Bi4 Se3 Te3 (R3m, no. 160), Sn_Bi center by the study of a defect in HSE06 (with r2SCAN+rVV10's lattice and size correction) → EC − ED (HSE06) 0.19 eV, HSE06 defect acceptor level above the VBM 0.46 eV, HSE06 ionization energy of the deepest defect level, measured from the nearer band edge 0.19 eV
As1 Hf2 Te2 (R-3m, no. 166) by r2SCAN+D4 → elongation of the Wulff polyhedron 1, degree of flatness of the equilibrium particle shape 5.01, relative area of the most exposed facet family in the Wulff construction 69 %, weighted surface energy γ̄ (Wulff shape) 0.30 J/m², formation energy of a 5-nanometer particle -0.969 eV per atom, particle sphericity from the Wulff construction 0.61
Al1 Se1 (R3m, no. 160) by hybrid DFT (HSE06) → theoretical smallest valence-to-conduction band separation at the same k-point 2.94 eV, theoretical band gap with SOC 1.84 eV
Ba1 O72 Sr11 V24 (Pm, no. 6) by DFT (r2SCAN) → density 4.25 g/cm3, E_hull (compound itself excluded from the hull) 4 meV/atom, cohesion energy 5.95 eV per atom
CsN3O4 (Pca21), (110) surface by DFT (r2SCAN) → surface energy γ 0.17 J/m²
Cu2 Sn1 Te3 (Imm2, no. 44) by r2SCAN+rVV10 → bulk modulus K 54 GPa
Ga2 Ge1 O5(010) (Pnma, no. 62) by DFT (r2SCAN) → surface energy γ 0.60 J/m²
Mg2HgS3 (Fdd2), (132) surface by DFT (LDA) → surface energy γ 0.59 J/m²
Al1 B8 Nb1 Ti2 (P6/mmm, no. 191) by DFT (r2SCAN) → density 4.80 g/cm3, E_hull (compound itself excluded from the hull) 34 meV/atom, cohesion energy 6.48 eV per atom, N(EF) 0.22 per eV per atom
Ni5 V4 (I4/mmm, no. 139), spin-restricted by DFT (r2SCAN) → theoretical bandgap 0.00 eV
Hg2 Mg2 Se1 Te3 (C2, no. 5) by r2SCAN+rVV10 → bulk modulus K 42 GPa
Cu2 F9 Ni1 (P321, no. 150) by DFT (r2SCAN) → theoretical bandgap 0.81 eV
O8 Se1 Te3 (P-1, no. 2) by hybrid DFT (HSE06) → theoretical smallest valence-to-conduction band separation at the same k-point 4.01 eV, theoretical band gap with SOC 3.90 eV
Li2 O4 Te1 (P4122, no. 91) by r2SCAN+D4 → heat of formation -1.72 eV per atom
Hg1 Y1(111) (Pm-3m, no. 221) by r2SCAN+rVV10 → electron work function 3.49 eV
Li1 O3 V1 (P21/c, no. 14) by derived from HSE06, and from the study of self-trapping (r2SCAN+rVV10, with the carrier's self-interaction removed), with any spin-orbit correction → theoretical Eg (incl. any SOC shift) − STH level depth 2.38 eV
Cu3 Mg2 Zn1 (R-3m, no. 166) by r2SCAN+rVV10 → density 5.90 g/cm3, E_hull (compound itself excluded from the hull) -6 meV/atom, cohesion energy 3.11 eV per atom, N(EF) 0.37 per eV per atom
Ni1 Te4 Zr2(0001) (P-3m1, no. 164) by r2SCAN+rVV10 → electron work function 5.23 eV
Cs1 Hg3 Na5 (Cmcm, no. 63) by DFT (r2SCAN) → heat of formation -0.15 eV per atom
Hf1 Nb8 O48 Pb16 Ti3 Zn4 (Cm, no. 8) by DFT (r2SCAN) → heat of formation -2.23 eV per atom
N4 Si1 Sn1 Zn2 (Pmn21, no. 31) by DFT (r2SCAN) → G 93 GPa, Young's modulus 237 GPa
Rh2ZnAl (P4/mmm) by DFT (r2SCAN) → bulk modulus K 207 GPa
Ru5 V4 Zn1 (P4/mmm, no. 123) by DFT (r2SCAN) → heat of formation -0.35 eV per atom
Cu11 Sr3 (Immm, no. 71) by r2SCAN+rVV10 → heat of formation 0.00 eV per atom
Ba4 O10 Zr3 (I4/mmm, no. 139) by hybrid DFT (HSE06) → net magnetization 0.00 μ_B/atom
La2Ru (Pnma) by DFT (r2SCAN) → average volume per atom 27.9 Å^3/atom
C1 La1 O1 (C2/m, no. 12) by DFT (r2SCAN) → density 5.34 g/cm3, E_hull (compound itself excluded from the hull) 34 meV/atom, cohesion energy 6.92 eV per atom
O2 Rb1 Sc1(10-14) (R-3m, no. 166) by DFT (r2SCAN) → surface energy γ 0.46 J/m²
Au1 In1 Te2 (I-42d, no. 122) by r2SCAN+rVV10 → density 7.16 g/cm3, E_hull (compound itself excluded from the hull) 35 meV/atom, cohesion energy 3.08 eV per atom, N(EF) 0.00 per eV per atom
Cu2 Ga2 S1 Te3 (C2, no. 5) by hybrid DFT (HSE06) → theoretical smallest valence-to-conduction band separation at the same k-point 1.48 eV, theoretical band gap with SOC 1.32 eV
Dy2 Ir3 Mn1(10-11) (P63/mmc, no. 194) by DFT (r2SCAN) → surface energy γ 1.91 J/m²
La16 Os1 Pd15 Sb32(101) (I-42m, no. 121) by r2SCAN+rVV10 → surface energy γ 1.02 J/m²